formula; method; ideal work of separation (W_sep) [J/m^2]; d_min (film–substrate) [Å]; interface dipole (ID) [eV]
tetragonal PrOBr(001)/tetragonal Rb2CaH4(001) junction; r²SCAN+rVV10; 0.159; 3.47; 0.250